Task: estimate the PBEsol result for ZrTiO4 in P21/m.
Answer: average distance from Zr to its 7 nearest neighbors 2.143 Å